Simulation summary

Crystal; Space group; Case; Theory; Remark; Result
B-vanadium pentoxide; -; N substitutional on O (site 1 of 3), with 10% nitrogen; r2SCAN+rVV10; -; "cell spin magnetic moment 1 Bohr magnetons; largest single-site spin moment (m_max) 0.639 Bohr magnetons"
Sc₃AsTe₂; C2/c; -; DFT (PBEsol); -; Debye characteristic temperature from elastic data 318.9 K
GeSe2; I-42d; neutral Se-on-Ge antisite, 30-atom cell; DFT (r2SCAN); -; "average outward breathing displacement of the defect's nearest neighbours 0.127 Å; maximum host-atom displacement 0.506 Å"
yttrium scandium indium nitride YSc₂In₃N₆; P4mm; neutral In-on-Y antisite defect, 48-atom cell, μi = μi(pure element); hybrid DFT (HSE06); doubtful: it includes the strain energy of another functional's geometry; E_form 4.1 eV
Hf2GaN; R3m; neutral Ga vacancy, 28-atom cell, from the pure elements; hybrid DFT (HSE06); doubtful: it includes the strain energy of another functional's geometry; E_form 3.3 eV
holmium silver telluride HoAgTe₂; P-42₁m; -; DFT (PBEsol); -; "density of states N(E) averaged over approximately EF ± 0.2 eV 1.237 states/eV per atom; degree of spin polarisation around EF -84.43 %; largest single-site spin moment (m_max) 3.668 Bohr magnetons"
Si₂C (disilicon carbide); P2/m; -; DFT (PBEsol); -; density of states N(E) averaged over approximately EF ± 0.4 eV 0.129 states/eV per atom
ordered Mg₀.₅Zn₀.₅O; P2/m; neutral O monovacancy (next to 1 Mg and 5 Zn), 32-atom cell, μi = μi(pure element); DFT (PBEsol); -; E_form 4.5 eV